Calculated properties

Within GGA-PBEsol, PuS (Pm-3m) (remark: without LO-TO splitting) is found to have an ω_max(Γ) of 176 cm^-1.
Within SevenNet-0 (machine-learned potential), CoIrAgCu (Pmm2) (remark: without LO-TO splitting) is found to have an ω_max(Γ) of 221 cm^-1.
the hafnium tantalum carbide Hf5TaC6 (#12) was studied in PET-OMAD-S (machine-learned potential) (remark: without LO-TO splitting), where its ω_max(Γ) equals 689 cm^-1.
Within PBEsol0, TlIn4I5 (R-3m) (remark: without LO-TO splitting) is found to have an ω_max(Γ) of 100 cm^-1.